Calculated properties

Calculations on an In(Mo) center in ordered W₀.₅Mo₀.₅O₂ (space group C2/m, no. 12) (1 in 6) with r2SCAN-L yield a density of states N(E) averaged over approximately E_F ± 0.4 eV of 0.352 states/eV per atom. Calculations on V₃W₅ (space group Im3̄m, no. 229) with DFT-PBEsol yield a density of states N(E) averaged over approximately E_F ± 0.4 eV of 0.620 states/eV per atom. With OFR2, we obtain for a Hf(Zr) center (14-fold site) in Zr₃AlN (space group Cmcm, no. 63) (16.7% Hf) a density of states N(E) averaged over approximately E_F ± 0.4 eV of 0.574 states/eV per atom. Calculations on ordered Hf₁.₅Ti₀.₅CrIr (space group I4mm, no. 107) with DFT-r2SCAN (remark: doubtful) yield a density of states N(E) averaged over approximately E_F ± 0.4 eV of 0.566 states/eV per atom, a near-E_F spin polarization of -61.89 %, a shear modulus (VRH average) of 78.26 GPa, a modulus of elasticity (Hill average) of 203.6 GPa, a max. atomic spin moment m_s of 1.754 μ_B and an energy of mixing ΔE_mix (reference states: Hf₂CrIr and Ti₂CrIr, both in space group P4/mmm) of 12.70 meV atom⁻¹. With DFT (LDA), we obtain for a Va(Ba)⁰ center in BaAg₂Al₂ (space group I4/mmm, no. 139) (25-atom cell) a density of states N(E) averaged over approximately E_F ± 0.4 eV of 0.548 states/eV per atom. Calculations on a Va(S)⁰ center (site 5 of 6) in ordered SnS₁.₅Se₀.₂₅Te₀.₂₅ (space group P3m1, no. 156) (36-atom cell) with DFT (LDA) yield a density of states N(E) averaged over approximately E_F ± 0.4 eV of 0.167 states/eV per atom. With DFT-PBEsol, we obtain for an Ir(Co) center in Co₂HfSi₂ (space group I4/mmm, no. 139) (1 in 10) a density of states N(E) averaged over approximately E_F ± 0.4 eV of 0.527 states/eV per atom. Calculations on InGaAsSb (space group Pmm2) with DFT (LDA) yield a density of states N(E) averaged over approximately E_F ± 0.4 eV of 0.072 states/eV per atom and a maximum zone-centre vibrational frequency of the computational cell of 230.9 cm-1. Calculations on Ba₄PtPdBr₂ (space group P2/m, no. 10) with vdW-DF-cx yield a density of states N(E) averaged over approximately E_F ± 0.4 eV of 0.516 states/eV per atom. With DFT-HSE06, we obtain for TaW₂Mo₂Si₁₀ (space group I4/mmm, no. 139) a density of states N(E) averaged over approximately E_F ± 0.4 eV of 0.125 states/eV per atom. With DFT-r2SCAN, we obtain for Ti₃NbC₂N₂ (space group Cmmm, no. 65) a density of states N(E) averaged over approximately E_F ± 0.4 eV of 0.352 states/eV per atom. With HSE03, we obtain for HfTaNb₂Ni₄Si₈ (space group I4mm, no. 107) a density of states N(E) averaged over approximately E_F ± 0.4 eV of 0.259 states/eV per atom, a near-E_F spin polarization of -19.02 % and a max. atomic spin moment m_s of 0.573 μ_B. Calculations on WPt12Cu3 (space group P4/mmm) with DFT-HSE06 yield a density of states N(E) averaged over approximately E_F ± 0.4 eV of 0.592 states/eV per atom, a shear modulus (VRH average) of 81.23 GPa, a modulus of elasticity (Hill average) of 220.2 GPa, a c11 of 339.5 GPa, a c12 of 198.0 GPa and a c13 of 218.8 GPa. Calculations on a neutral Ca interstitial in Ba2CaAu (space group P4/mmm) (32-atom cell) with DFT-HSE06 yield a density of states N(E) averaged over approximately E_F ± 0.4 eV of 0.845 states/eV per atom. Calculations on O substituting for C in Mn3GeC (space group I4/mcm) (1 in 8) with DFT-r2SCAN yield a density of states N(E) averaged over approximately E_F ± 0.4 eV of 0.482 states/eV per atom, a near-E_F spin polarization of -7.91 %, a total spin magnetic moment of the cell of 62.88 μ_B and a max. atomic spin moment m_s of 3.322 μ_B. Calculations on an Au(Ag) center in Mg₁₃Ag₂ (space group P1̄, no. 2) (1 in 6) with DFT-HSE06 yield a density of states N(E) averaged over approximately E_F ± 0.4 eV of 0.301 states/eV per atom. Calculations on Pb substituting for Nb in Mg4ZrNb3N8 (space group R-3m) (1 in 6) with HSE12s yield a density of states N(E) averaged over approximately E_F ± 0.4 eV of 0.207 states/eV per atom. With DFT-HSE06, we obtain for Hf2Ti6C5 (space group Cm) a density of states N(E) averaged over approximately E_F ± 0.4 eV of 0.339 states/eV per atom. Calculations on NaTi₇Al₄N₄ (space group P3̄m1, no. 164) (middle pair) with HISS yield a density of states N(E) averaged over approximately E_F ± 0.4 eV of 0.300 states/eV per atom. With BEEF-vdW, we obtain for manganese ditelluride (space group Cmcm, no. 63) a density of states N(E) averaged over approximately E_F ± 0.4 eV of 0.310 states/eV per atom and a max. atomic spin moment m_s of 3.247 μ_B. Experimentally, MnTe2 (pyrite, Pa-3) has an ordered moment of 5 μB (for Mn). Calculations on a Va(Ag)⁰ center (site 1 of 3) in AgCu₂ (space group Cm, no. 8) (36-atom cell) with DFT-r2SCAN yield a density of states N(E) averaged over approximately E_F ± 0.4 eV of 0.287 states/eV per atom. Calculations on a 2D form of ordered LaSe₀.₅S₀.₅Te₂ with DFT-HSE06 yield a density of states N(E) averaged over approximately E_F ± 0.4 eV of 0.143 states/eV per atom. Calculations on a Cᵢ⁰ center in Zr₃Ta₂WC₆ (space group P1, no. 1) (36-atom cell) with DFT-PBEsol yield a density of states N(E) averaged over approximately E_F ± 0.4 eV of 0.289 states/eV per atom. Calculations on PtAg₄ (space group I4/m, no. 87) with DFT-r2SCAN yield a density of states N(E) averaged over approximately E_F ± 0.4 eV of 0.265 states/eV per atom. With DFT-HSE06, we obtain for ordered TiAuAl₀.₂₅In₀.₇₅ (space group Imm2, no. 44) (remark: doubtful: the average over energy may be far from the value at the Fermi level itself, and can even change the other way) a density of states N(E) averaged over approximately E_F ± 0.4 eV of 0.523 states/eV per atom. Calculations on ordered Ba₀.₅Sr₀.₅Zn (space group P4/mmm, no. 123) with BEEF-vdW yield a density of states N(E) averaged over approximately E_F ± 0.4 eV of 0.782 states/eV per atom. With MS1, we obtain for inverse spinel iron(II,III) oxide a density of states N(E) averaged over approximately E_F ± 0.4 eV of 0.427 states/eV per atom, a near-E_F spin polarization of -98.50 % and a max. atomic spin moment m_s of 4.062 μ_B. When Fe3O4 (Fd-3m) is measured, the ordered moment is 3.7 μB (powder, for Fe, 298 K, B (octahedral) site, room temperature uncertain). Calculations on a Br(O) center in iridium oxide (space group Pa3̄, no. 205) (6.25% Br) with r2SCAN+SOC yield a density of states N(E) averaged over approximately E_F ± 0.4 eV of 0.593 states/eV per atom. With DFT-HSE06, we obtain for a Zn(Au)⁰ center (next to 1 Zn) in Ba₆PtAu₂Zn (space group R3, no. 146) (30-atom cell) a density of states N(E) averaged over approximately E_F ± 0.4 eV of 0.704 states/eV per atom. Calculations on Rh₅Pt₇ (space group C2/m, no. 12) with DFT-PBEsol yield a density of states N(E) averaged over approximately E_F ± 0.4 eV of 1.565 states/eV per atom. Calculations on an Au(Pd) center (next to 4 Pd and 8 Pt) in IrPt₄Pd₃ (space group C2/m, no. 12) (1 in 12) with DFT-r2SCAN yield a density of states N(E) averaged over approximately E_F ± 0.4 eV of 1.359 states/eV per atom. With MS1, we obtain for Ca₂Pd₂Si (space group Fdd2, no. 43) a density of states N(E) averaged over approximately E_F ± 0.4 eV of 0.377 states/eV per atom.